First-principles data

CCSD(T)//ωB97X-D3(BJ) predicts that the gas-phase formation of WBrF₄ and HBr from WBr₂F₃ and HF by protonolysis (remark: the same calculation in ωB97M-V missed its lab check on transition metals' reaction enthalpies; strong spin-orbit coupling is left out) has a reaction enthalpy at 298 K of -0.2 kJ/mol.
RPBE//r2SCAN+rVV10 gives the reaction HfCl* + 3 F* → Hf vacancy + HfF3Cl(g) at a top Hf atom (originally bonded to 6 F) on HfF₄(1̄11) slab (cell area 1.78 nm²) (remark: not checked against measurements) a desorption energy of the etch product of 1.07 eV.
r2SCAN on HSE06 geometries predicts that Zn on La's site in hexagonal La2O3 (space group P-3m1) (charge +1, spin 1, about Cs symmetry, nucleus: La with 7 O at 2.34 to 2.80 Å, 2.76 Å from the atom with the most spin, mean of 2 alike) (remark: a lower, rearranged state exists) has a net spin on the atom (in its Voronoi cell) of -0.005 electrons.
HSE06 (partly with r2SCAN force constants) + T-matrix and Boltzmann transport gives Au_Zn in wurtzite ZnO (defect charge +1, Au in a relaxed off-site position, scattering by free carriers excluded, 1e20 defects per cm³) (remark: the same calculation in r2SCAN missed its lab check on dopants that give free carriers) a mean phonon-defect scattering rate from the mass change alone (1.5 THz) of 8.1 ns⁻¹, a mean phonon-defect scattering rate from the mass change alone (2 THz) of 68 ns⁻¹, a mean phonon-defect scattering rate from the mass change alone (3 THz) of 34 ns⁻¹ and a mean phonon-defect scattering rate from the mass change alone (4 THz) of 29 ns⁻¹.
HSE06 on r2SCAN geometries predicts that an O atom (bonded to 3 In; 3.32 Å from the defect) at an O vacancy (charge 0; the missing O was bonded to 1 In and 2 Ga; nearest metals In at 1.5 Å, Ga at 1.9 Å, In at 3.2 Å, Ga at 3.2 Å and Ga at 3.4 Å) in a-In-Ga-O (cation ratio In:Ga = 2:1) (remark: such values missed their lab check; a learned potential made the glass; includes a lasting rearrangement of the glass) has a quadrupole coupling C_Q of ¹⁷O of 5.55 MHz.
r2SCAN molecular dynamics predicts that a recoiling P atom in InP (space group F-43m) (bonded to 4 In, 144-atom cell at 0 K, kicked along [0.75 0.4 1], 54° from pointing at a bonded neighbour, on a line that passes 1.4 Å from the P atom 3.9 Å ahead, one trajectory after a recoil of 10.9 eV) (remark: may be off, as a trajectory didn't conserve energy well) has a distance of the struck atom from its site (at 4.05 fs) of 0.33 Å, a distance of the struck atom from its site (at 5.44 fs) of 0.44 Å, a distance of the struck atom from its site (at 8.3 fs) of 0.67 Å, a distance of the struck atom from its site (at 11.28 fs) of 0.89 Å, a distance of the struck atom from its site (at 17.62 fs) of 1.33 Å and a distance of the struck atom from its site (at 26.07 fs) of 1.88 Å.
PBEsol with spin–orbit coupling + Landauer transport predicts that Zn segregated at the fcc Ir Σ5 (310)[001] symmetric tilt GB (taking the place of iridium atoms, 1.07 solute atoms per square nanometre) (remark: the same calculation in r2SCAN missed its lab check on pure metals' clean boundaries; may not be converged) has a specific resistance added to the clean boundary's of -0.010 fΩ m², a specific resistance of 0.815 fΩ m², a mean electron reflection probability of 61.4 % and a Landauer conductance per area of 0.7532 ×10¹⁵ S/m².
transition-state theory on rev-vdW-DF2//r2SCAN+rVV10 gives the etch step (*N)2(*NH)SnF + HF(g) + H2O(g) → (*N)2SnF2···*NH2 + H2O(g) (HF adding across the Sn-N back bond (to *NH), with H2O as the proton's relay; Sn in place of the reacting Si atom) on β-Si3N4(0001) with 6.0 NH2 and 6.0 NH per nm² (1.50 nm² cell) (remark: r2SCAN+rVV10 missed its lab check on barriers; a lower path may exist) a log10 of the rate constant of crossing the barrier in s⁻¹ (from the adsorbed state, 25 °C) of -5.2, a log10 of the rate constant of crossing the barrier in s⁻¹ (from the adsorbed state, 250 °C) of 2.1 and a log10 of the rate constant of crossing the barrier in s⁻¹ (from the adsorbed state, 600 °C) of 6.0.
r2SCAN predicts that an In dangling bond (back-bonded to two P and one O) near the Al₂O₃/In-terminated InP(001) interface (0.4 Å into the InP from interface 2, the lower cation-terminated (001) face of InP against Al2O3, total charge 0, reaction: In-H + H′2 → In-H′ + HH′) (remark: one path at one site in one model; not checked against measurements) has an energy of the initial state relative to the neutral passivated site alone and H2 in the gas of 0.07 eV and an energy of the transition state relative to the neutral passivated site alone and H2 in the gas of 0.71 eV.
r2SCAN+rVV10 predicts that the TiN/o-Hf₀.₅Zr₀.₅O₂/TiN stack in short circuit ((001)-oriented Pca2_1 film, Ti-terminated (111) electrodes) (8 cation planes thick, ordered alloy, rock-salt TiN strained to fit the film, abrupt single-domain model, polarization counted from cubic fluorite, with Al in place of the metal of the electrode's first plane at its top interface, polarized away from the top interface, at the interface that the polarization points toward) (remark: not checked against measurements; the film became distorted at an interface; the film reconstructed here) has an areal density of contacts from the film's Zr to the electrode's Ti of 13.9 per nm², a shortest length of contacts from the film's Zr to the electrode's Ti of 2.91 Å and a mean length of contacts from the film's Zr to the electrode's Ti of 3.36 Å.
HSE06 predicts that a nearest-neighbor Ti_Hf–Si_Hf pair in m-HfO₂ (most stable geometry for each charge state) (remark: the supercell may bias an open shell's anisotropy; its two charges lie on unlike sites or axes; not checked against measurements) has a transition level above the valence band top at a hydrostatic volume change of -1.5% (0/-1) of 3.754 eV, a transition level above the valence band top at a hydrostatic volume change of +1.5% (0/-1) of 3.597 eV, a transition level above the valence band top at +2% biaxial strain in the (001) plane (0/-1) of 3.620 eV, a transition level above the valence band top at -1% strain under uniaxial stress along [100] (0/-1) of 3.664 eV and a transition level above the valence band top at +1% strain under uniaxial stress along [100] (0/-1) of 3.681 eV.
HSE06 on r2SCAN+rVV10 geometries predicts that the tetragonal polymorph of HfO₂ (P42/nmc) with 6.25% of its cation sites taken by Si and 6.25% by Sn (unstressed, disorder represented by a single Hf₂₈Si₂Sn₂O₆₄ quasirandom cell) (remark: not checked against measurements; the polar phase is strongly distorted; the tetragonal cell is distorted, and is tetragonal only on average) has a highest filled level relative to the polar Pca21 phase's (aligned at the anions) of -0.10 eV and a lowest empty level relative to the polar Pca21 phase's (aligned at the anions) of -0.52 eV.
harmonic transition-state theory on rev-vdW-DF2 gives the reaction Rh(CH2CHCH2)* → Rh(CH2CHCH)* + H* on Rh(100) (remark: this method missed its lab check on barriers) a log10 of the forward rate constant in s⁻¹ (200 °C) of 10.1, a log10 of the forward rate constant in s⁻¹ (300 °C) of 10.6, a log10 of the forward rate constant in s⁻¹ (400 °C) of 10.9 and a log10 of the backward rate constant in s⁻¹ (300 °C, per site at unit coverages) of 8.7.
PBEsol ΔSCF on r2SCAN+rVV10 geometries predicts that a C atom (in C12H29N3Ta; bonded to 3 H and C; 1.6 Å above the adsorbate-free surface's top heavy atom; one of 2 alike) of reacted Ta(NtBu)(NEt2)3 (split into C12H29N3Ta (on Si) and C4H10N (on Si)) on clean Si(100)-p(2×2) with buckled dimers (coverage 0.42 × 10¹⁴ cm⁻²) (remark: not checked against measurements; other products may be lower) has a core-level C 1s binding-energy shift (relative to C bonded to 3 H and C in gaseous Ta(NtBu)(NEt2)3, C-C 1.53 Å) of -0.23 eV.
rev-vdW-DF2//r2SCAN+rVV10 predicts that the etch step *RuO + *Cl → RuOCl(g) (the Ru is an adatom, and takes Cl from the terrace) on (101̄0) surface of ruthenium carrying 1.1 Cl per nm² on the terrace (cell area 0.92 nm²) (remark: not checked against measurements; its electronic state is in doubt; r2SCAN+rVV10's magnetism here may be an artefact; the open-shell product is less sure; the saddle may be that of another motion) has an overall barrier (largest rise from any state to a later one, desorption included) of 6.61 eV.
RPBE//r2SCAN+rVV10 gives the ligand transfer F* + Ga(CH3)3 → CH3* + GaF(CH3)2, which hands CH3 to a top Mg atom (originally bonded to 5 F) on MgF₂(110) slab (cell area 1.58 nm²) (remark: r2SCAN+rVV10 missed its lab check on barriers; a higher saddle may lie on the way; a lower path may exist; no saddle was found; the ligand ends on another atom) an overall barrier (largest rise from any state to a later one, desorption included) of 1.65 eV.
RPBE//rev-vdW-DF2 predicts that Si₂H₆ on tetragonal MoSi₂(112), Si-terminated, precovered with CO (9.7 nm⁻²) (A = 1.24 nm²) (remark: the same calculation in rev-vdW-DF2 missed its lab check on clean surfaces; the surface itself rearranges; the layer has a lower arrangement that the search missed; may include a further rebuilding of the surface) has an adsorption energy (negative if bound) of 0.37 eV and a change in adsorption energy from the clean surface (positive if weaker) of 0.16 eV.
RPBE predicts that a Fe adatom on Ni(100) has a distance to the nearest Ni atom (at the easiest hop's saddle) of 2.21 Å, a height above the clean surface's outermost atom (at the easiest hop's saddle) of 1.70 Å, a Bader charge (at the easiest hop's saddle) of 0.34 e and a magnitude of its Hirshfeld spin moment (at the easiest hop's saddle) of 3.41 μB.
RPBE//rev-vdW-DF2 gives AlI₃* dissociation to AlI₂* and I* on the Al/Ni-terminated NiAl(110) surface at a preadsorbed Cl coverage of 7.5 nm⁻² (A = 0.94 nm²) (remark: it may split as it lands; the saddle has no imaginary mode on a rigid slab) an activation barrier from the adsorbed reactant of 0.51 eV.
r2SCAN ΔSCF gives an O atom (of a hydroxyl; neighbours Ga at 1.87 Å (which has 4 O), Ga at 2.29 Å (5 O); H at 0.969 Å; 0.97 Å from the defect) at interstitial H (charge -1; as a hydroxyl; nearest metals Ga at 2.4 Å, Ga at 2.6 Å, Ga at 2.7 Å, Ga at 2.7 Å and Ga at 2.8 Å) in a-In-Ga-O (cation ratio In:Ga = 1:5) (remark: a learned potential made the glass; metals trap two of the electrons, and in HSE06 such forms are almost never as stable as charge +1; without the cell's charged background, about 0.2 eV higher per unit of positive charge) a core-level O 1s binding-energy shift (relative to its element's mean in the defect-free film) of 1.13 eV.
r2SCAN on PBEsol geometries predicts that randomly placed Zn atoms on W sites in W (space group Im3̄m) (c = 12.0/100 per lattice site) has a rough share of the projected density of states at the Fermi level (on W) of 97 % and a rough share of the projected density of states at the Fermi level (on Zn) of 3 %.
ωB97X-D3(BJ) predicts that the reactant complex of the gas-phase protolysis Ir(cod)Cp + HI → Ir(cod)I + CpH (singlet; cod: 1,5-cyclooctadiene) has a Ir-C distance (bond that the reaction breaks) of 2.20 Å, a Ir-C Mayer bond order (bond that the reaction breaks) of 1.99, a H-I distance (bond that the reaction breaks) of 1.64 Å, a H-I Mayer bond order (bond that the reaction breaks) of 0.87, a Ir-I distance (bond that the reaction forms) of 4.14 Å and a Ir-I Mayer bond order (bond that the reaction forms) of 0.04.
binary-encounter-Bethe (BEB) theory on G0W0 levels//ωB97X-D3(BJ) gives gaseous GeHFCl2 (name: dichlorofluorogermane) (remark: not checked against measurements) an electron energy at the peak of the ionization cross section of 76 eV.
B3LYP-D4/C-PCM gives the intermediate in the aqueous oxidation of the Ge-Si bond of GeH2-Si on an edge of a ten-atom cage cut from silicon and capped with H, as on a (100) face, with Si elsewhere (a cluster model of SiGe) by peracetic acid (3 further explicit waters, etchant at 1 mol/L, multistep oxidation; at this point: with the bond whole) a Ge-Si distance (bond to the leaving group) of 2.403 Å.
r2SCAN+rVV10 gives a ferroelectric o-phase (Pca21) Hf₀.₅Zr₀.₅O₂ (001) layer between two grounded Mo (110) contacts (8-cation-layer ordered-alloy film, bcc-Mo electrodes strained to the film lattice, monodomain, sharp interfaces, P relative to cubic fluorite, top interface with 1/2 extra F per terminal cation) (remark: not checked against measurements; such voltages were far off in lab checks, mostly with the wrong sign) a built-in voltage (top electron barrier minus bottom, at zero displacement field) of 0.02 V.
r2SCAN+rVV10 gives Mg/Nb co-substituted Pca2₁ Hf₀.₅Zr₀.₅O₂ (Mg on 6.25% of cation sites, Nb on 12.5% of cation sites) (unstressed, disorder represented by a single Hf₁₃Zr₁₃Nb₄Mg₂O₆₄ quasirandom cell) a mean Bader charge of Nb of 2.87 e, a mean Bader charge of Hf of 2.73 e, a mean Bader charge of Zr of 2.69 e, a mean Bader charge of Mg of 1.78 e and a mean Bader charge of O of -1.33 e.
r2SCAN predicts that a nearest-neighbor Si_Al–Ca_Al pair in w-AlN (most stable geometry for each charge state) (remark: not checked against measurements) has a relaxation volume (charge 0) of 8.7 Å³, a slope of the formation energy with tensile biaxial strain in the (001) plane (charge 0) of -223 meV/%, a slope of the formation energy with tensile strain under uniaxial stress along [100] (charge 0, minimum over orientations) of -102 meV/% and a slope of the formation energy with tensile strain under uniaxial stress along [100] (charge 0, maximum over orientations) of -68 meV/%.
PBEsol ΔSCF on r2SCAN+rVV10 geometries predicts that a surface Si atom (bonded to O, Si and Ge, and to C of the adsorbate; 1.4 Å below the adsorbate-free surface's top heavy atom) beside reacted ZnEt2 (split into C2H5Zn (on Ge and O) and C2H5 (on Si)) on Si₀.₅Ge₀.₅(100) with OH and H coadsorbed at the Si and Ge sites, respectively, of every dimer, on alternate sides of the row (coverage 0.82 × 10¹⁴ cm⁻²) (remark: its lab check passed, but had no case like this; one random arrangement of the alloy; other products may be lower) has a core-level Si 2p3/2 binding energy (from the vacuum level of the adsorbate-free surface, calibrated to one measured line) of 104.77 eV and a core-level Si 2p3/2 binding-energy shift (relative to the substrate's own line) of 1.01 eV.
B2GP-PLYP-D3(BJ)//ωB97X-D3(BJ) gives the gas-phase dissociative electron attachment e⁻ + WCl4(OiPr)2 → WCl3(OiPr)2⁻ + Cl (remark: not checked against measurements) a thermochemical threshold energy at 0 K of 0.72 eV.
HISS predicts that an O vacancy near the interface of amorphous Y2O3 on amorphous SiO2 (5.3 Å into the amorphous Y2O3 from interface 1, at a site bonded to 3 Y) (remark: one site in one model; the same calculation in HSE06 missed its lab check) has a transition level above valence band of amorphous Y2O3 (+1/0) of 4.67 eV.
HSE06 on r2SCAN+rVV10 geometries predicts that the tetragonal polymorph of HfO₂ (P42/nmc) with 6.25% of its cation sites taken by La and 6.25% by Ta (-2% biaxial strain relative to the polar phase's (001) plane, lowest-energy orientation for this phase, one Hf₂₈La₂Ta₂O₆₄ SQS cell) (remark: the same calculation in r2SCAN+rVV10 missed its lab check; the tetragonal cell is distorted, and is tetragonal only on average) has an energy relative to the polar Pca21 film of 7.3 meV per formula unit.
r2SCAN + one-dimensional multiphonon theory with HSE06 coupling gives a nearest-neighbor Hᵢ–Cᵢ pair in diamond (C) (total magnetic moment 1 μB for q = 0 and 0 μB for q = -1) (remark: other routes probably dominate; such values missed their lab check badly, and real capture can be far faster) a direct multiphonon capture cross-section at 300 K (electron capture at charge 0) of 2.3e-20 cm².